Crystal, Space group, Case, Functional, Remark, Result
monoclinic InGaO3, #12, "under biaxial strain of +3% in the (001) plane, other dimensions fixed", DFT (PBEsol), -, mean distance to the nearest neighbour 1.927 Å; shortest distance from O to its first shell of neighbours 1.845 Å; longest distance from O to its first shell of neighbours 1.905 Å
TiNbO4, #119, -, DFT (PBE), -, density 4.511 g/cm³; mean distance to the nearest neighbour 2.006 Å; lattice constant a 3.925 Å; lattice constant c 9.788 Å; shortest distance from Nb to another atom 2.005 Å
double perovskite K2LiScF6, -, 6 GPa, DFT (PBE), -, Poisson's ratio (Hill average) 0.297; longitudinal speed of sound in a polycrystal 6.121 km/s; transverse speed of sound in a polycrystal 3.289 km/s; elastic Debye temperature 468.0 K
Hg2Zn4Se3Te3, P3m1, -, DFT-LDA, doubtful, elastic constant C44 15.95 GPa; Poisson's ratio (Hill average) 0.384; longitudinal speed of sound in a polycrystal 3.580 km/s; transverse speed of sound in a polycrystal 1.555 km/s; elastic Debye temperature 176.0 K
Sn2S3Se, P3m1, -, HSE06@PBE, -, computed smallest direct gap 1.731 eV
Na2La2Si3O10, #139, "biaxial ε_∥ = -2.4%, (001) plane", DFT (r2SCAN), -, mean electron mass 1.08 m_e
ordered Hf0.5Zr0.25Ti0.25O2, #21, "biaxial ε_∥ = +2.4%, (001) plane", PET-OMAD-S (machine-learned potential), -, volume 13.5 Å³/atom
Y3InN4, #139, -, DFT (PBEsol), -, volume 14.0 Å³/atom
ZnSiN2, #160, -, MACE-MPA-0+D3(BJ) (machine-learned potential), -, volume 10.6 Å³/atom
RuPdGeSi, Pmn21, -, SevenNet-0 (machine-learned potential), without LO-TO splitting, top optical phonon 298 cm-1
Re3CuZn4, #229, -, PET-OMat-S (machine-learned potential), -, elastic constant C11 137.2 GPa; elastic constant C12 219.5 GPa; elastic constant C44 130.8 GPa; highest zone-centre vibration of the computed cell 258.7 cm⁻¹
Sr2TiRuS6, #87, -, DFT (PBE), -, lattice constant a 6.141 Å; lattice constant c 10.86 Å; density 4.191 g/cm³; mean distance to the nearest neighbour 2.522 Å
PtPdSi2, Pmc21, -, PET-MAD-S 1.6 (machine-learned potential), -, energy relative to the P21/m order 9.397 meV/atom
BaSc2TiO6, R32, -, MACE-MPA-0 (machine-learned potential), -, lowest optical phonon at the zone centre (negative if imaginary) -315.4 cm⁻¹
AuIn4, Ccce, -0.75% biaxial strain in the (001) plane, DFT (PBE), -, volume 25.8 Å³/atom
GeSi3O8, P321, -, MACE-MPA-0+D3(BJ) (machine-learned potential), -, volume 16.2 Å³/atom